- gaseous TiCp(NH2)3⁻, doublet, anion of: triamido(cyclopentadienyl)titanium: ωB97X-D3(BJ) min. Hirshfeld spin pop., single NH2 ligand 0.00, max Hirshfeld ρ$_{spin}$ (one NH2 ligand) 0.04
- gaseous TiCl(NH2)3⁺, doublet, cation of: triamidochlorotitanium: ωB97X-D3(BJ) min. Hirshfeld spin pop., single NH2 ligand 0.03, max Hirshfeld ρ$_{spin}$ (one NH2 ligand) 0.87
- gaseous SiH(NH2)3⁺, doublet, cation of: triaminosilane: ωB97X-D3(BJ) min. Hirshfeld spin pop., single NH2 ligand 0.01, max Hirshfeld ρ$_{spin}$ (one NH2 ligand) 0.48